Calculations on orthorhombic bismuth niobate with HSE yield a net magnetic moment μ of 0.00 μB/atom.